r2SCAN gives CaRhHgH (P-6m2) a phonon-limited resistivity at 300 K along the most conductive direction (r2SCAN) of 10.79 micro-ohm cm, a resistivity anisotropy ρ$_{max}$/ρ$_{min}$ (r2SCAN) of 1.12, a phonon contribution to the resistivity at 77 K (Ziman formula, r2SCAN meta-GGA) of 1.75 micro-ohm cm, a temperature coefficient of the phonon-limited resistivity at 300 K of 0.40 % per K, a Drude mean free time of electrons at 300 K from the r2SCAN functional of 18.5 fs and a r2SCAN plasma frequency of 4.87 eV.